Computed values

At the DFT-PBEsol level, Al on the Ge site (Al_Ge) in SnZr5Ge2 [Fmmm] (1 in 8) shows a substitution energy of 1.2 eV. At the DFT (LDA) level, Nb substituting for Zr in HfZrSbAs [P63mc] (1 in 8) (remark: doubtful: it includes the strain energy of another functional's geometry) shows a substitution energy of 1.5 eV. According to r2SCAN+SOC, Sb on the Si site (Sb_Si) in RhLaMgSi2 [I-4m2] (1 in 10) has a substitution energy of -0.2 eV. According to TM, Pt on the Au site (Pt_Au) (site 1 of 2) in In2Au [P31m] (1 in 9) (remark: doubtful: it includes the strain energy of another functional's geometry) has a substitution energy of -0.8 eV. According to r2SCAN+SOC, Ca on the In site (Ca_In) in InPd [Pm-3m] (1 in 16) (remark: doubtful) has a substitution energy of -0.6 eV. At the DFT-r2SCAN level, Pb on the Na site (Pb_Na) (7-fold site) in PdNa2S2 [Cmc2_1] (1 in 12) shows a substitution energy of 2.1 eV. At the MACE-MPA-0 (machine-learned potential) level, Mn on the Co site (Mn_Co) in CoIr7 [Fm-3m] (1 in 4) shows a substitution energy of -0.8 eV. At the DFT-r2SCAN level, P on the S site (P_S) (next to 4 Cd) in ordered Mg0.2Cd0.8S0.4Se0.6 [Cm] (1 in 6) shows a substitution energy of 2.5 eV.